* NaFe2F6 in P2: r²SCAN+U E_f -2.67 eV/atom